DFT results

indium gallium zinc oxide [R3m], Ta-on-Ga substitution (TaGa) by DD-RSH-CAM (remark: a further charge may be stable) => highest stable charge 2 e, lowest stable charge 0.00 e